[ωB97M-V/SMD//B3LYP-D4 with no outer waters] [Si(C6H5O3)(OH)4]⁻ in aqueous solution, trigonal bipyramidal, singlet, ligand bound by 1 phenolic O; ligand, in any protonation state: maltolate: IAO-derived charge on the silicon atom = 1.85 e, intrinsic atomic orbital charge on the maltolate ligand = -0.59 e, average IAO charge per hydroxide ligand = -0.57 e, maximum hydrogen IAO charge = 0.398 e
[ωB97M-V/SMD//B3LYP-D4 with no outer waters] aqueous-phase [Si(C6H5O)(OH)3], tetrahedral, singlet, ligand bound by 1 phenolic O; ligand, in any protonation state: phenolate: IAO-derived charge on the silicon atom = 1.96 e, intrinsic atomic orbital charge on the phenolate ligand = -0.51 e, average IAO charge per hydroxide ligand = -0.48 e, maximum hydrogen IAO charge = 0.429 e
[ωB97M-V/SMD//B3LYP-D4 with no outer waters] [SiO(H2SiO4)(OH)2]²⁻ in aqueous solution, tetrahedral, singlet, ligand bound by 1 O, protonated at O ×2; ligand, in any protonation state: silicate: IAO-derived charge on the silicon atom = 1.85 e, total IAO charge on coordinated H2SiO4 = -1.45 e, intrinsic atomic orbital (IAO) partial charge of the oxo ligand = -1.24 e, average IAO charge per hydroxide ligand = -0.58 e, maximum hydrogen IAO charge = 0.409 e
[ωB97M-V/SMD//B3LYP-D4 with no outer waters] [SiO(C2H5O2)(OH)2]⁻ in aqueous solution, tetrahedral, singlet, ligand bound by 1 alcohol O, protonated at alcohol O; ligand, in any protonation state: ethylene glycol: IAO-derived charge on the silicon atom = 1.86 e, intrinsic atomic orbital charge on the ethylene glycol ligand = -0.65 e, intrinsic atomic orbital (IAO) partial charge of the oxo ligand = -1.17 e, average IAO charge per hydroxide ligand = -0.53 e, maximum hydrogen IAO charge = 0.412 e
[ωB97M-V/SMD//B3LYP-D4 with no outer waters] aqueous [SiF(OH)3], tetrahedral, singlet: IAO-derived charge on the silicon atom = 2.03 e, IAO atomic charge of the fluorine ligand = -0.59 e, average IAO charge per hydroxide ligand = -0.48 e, maximum hydrogen IAO charge = 0.435 e
[ωB97M-V/SMD//B3LYP-D4 with no outer waters] [SiF4(OH)]⁻ in aqueous solution, trigonal bipyramidal, spin multiplicity 1: IAO-derived charge on the silicon atom = 2.05 e, mean IAO ligand charge ⟨q(F)⟩ = -0.63 e, OH ligand charge (IAO) = -0.52 e, maximum hydrogen IAO charge = 0.410 e
[ωB97M-V/SMD//B3LYP-D4 with no outer waters] aqueous-phase [Si(C6H5O2)2(OH)2], tetrahedral, singlet, ligand bound by 2 phenolic O, protonated at phenolic O ×2; ligand, in any protonation state: catecholate: IAO-derived charge on the silicon atom = 1.95 e, mean intrinsic atomic orbital charge per catecholate ligand = -0.50 e, average IAO charge per hydroxide ligand = -0.48 e, maximum hydrogen IAO charge = 0.432 e
[ωB97M-V/SMD//B3LYP-D4 with no outer waters] [SiO2(C2H5O2)(OH)]²⁻ in aqueous solution, tetrahedral, singlet, ligand bound by 1 alcohol O, protonated at alcohol O; ligand, in any protonation state: ethylene glycol: IAO-derived charge on the silicon atom = 1.78 e, intrinsic atomic orbital charge on the ethylene glycol ligand = -0.72 e, IAO atomic charge averaged over the oxo O atoms = -1.24 e, OH ligand charge (IAO) = -0.56 e, maximum hydrogen IAO charge = 0.396 e